r2SCAN gives triclinic In₃Ga₃Se₂STe₃ (#1) (remark: doubtful: it includes the strain energy of another functional's geometry) an energy of mixing ΔE_mix (reference states: InGaSeTe and InGaSTe, both in space group Cm) of -0.013 meV atom⁻¹.